Simulation summary

When monoclinic CoPtPd2Si4 (Pm) (+0.75% uniaxial strain along [001]) is calculated with GGA-PBE, the distance from Pd to its farthest first-shell neighbor is 2.904 Å and the ⟨ε_⊥⟩ is -0.265 %.